Computed values

* fragmentation of surface-bound Ru(acac)(CO) into Ru(CO) and acac adsorbates on ruthenium (0001), acac: acetylacetonate: rev-vdW-DF2 (remark: DFT didn't follow the whole path) d(Ru–O) at the transition state for the bond being cleaved 3.11 Å, abs(ν$_{imag}$) at the TS, rigid slab 31 cm⁻¹, Bader charge on the adsorbate in the transition state (net) -1.21 e, zero-point vibrational energy correction to the forward reaction barrier -0.15 eV
* elementary step RuO$_3$(OH)(ads) + H(ads) → RuO$_3$(ads) + H$_2$O(ads) on CsCl-type RuSi(110) with Ru/Si termination: rev-vdW-DF2 (remark: the saddle is only one stage's, and another may be higher; DFT didn't follow the whole path; a reactant or product has no intact minimum) d(Ru–O) at the transition state for the bond being cleaved 2.03 Å, oxygen-hydrogen distance in the activated complex (bond being formed) 1.43 Å, abs(ν$_{imag}$) at the TS, rigid slab 1088 cm⁻¹, Bader charge on the adsorbate in the transition state (net) -2.06 e, zero-point vibrational energy correction to the forward reaction barrier -0.06 eV